DFT results

Crystal & Case & Theory & Remark & Result \\
\hline
m-hafnium(IV) oxide & W-Lu pair (W$_\text{Hf}$–Lu$_\text{Hf}$), charge 0, spin 1/2, about C1 symmetry, nucleus: Hf with 7 O at 2.04 to 2.23 Å, 3.41 Å from the atom with the most spin & DD-PBE0 on HSE06 geometries & hardly checked against measurements for such a metal; the isotropic part lacks core polarization & ¹⁷⁷Hf Fermi contact hyperfine interaction 26.8 MHz; axial part (A∥ − A$_{iso}$)/2 of the ¹⁷⁷Hf hyperfine tensor 0.97 MHz \\
α-cristobalite SiO$_2$(101) with a single-silanol surface concentration of 4.9 × 10¹⁴ cm⁻² & reaction O-GeF3* + H2O → O-GeF2(OH)* + HF (co-reactant's ligand exchange; following O-H* + GeF4 → O-GeF3* + HF; the grafted Ge is bonded to one O of the surface), calculated in a cell of 1.63 square nanometers & transition-state theory on HSE06-D3(BJ)//r²SCAN+rVV10 with a ωB97M-V cluster correction & r2SCAN+rVV10 missed its lab check on barriers; a higher saddle may lie on the way; the products lie above the transition state & log_10 k(300 °C) for barrier crossing by the adsorbed reactant (k in s⁻¹) 8.7; log_10 k(400 °C) for barrier crossing by the adsorbed reactant (k in s⁻¹) 9.2 \\